First-principles data

transition state 2 of the aqueous-phase Ga(OH)$_2$(H$_2$O)-OGa(OH)$_2$(H$_2$O) + HF reaction (Ga–O scission, cluster model of Ga$_2$O$_3$), 3 further explicit waters, etchant at 1 mol/L, a path on which the metal first binds the new group; at this point: Ga-O breaks and H transfer | B3LYP-D4/C-PCM | interatomic distance r(Ga-O) for the bond to the departing group 2.923 Å | magnitude of the imaginary frequency ν‡ 44 cm-1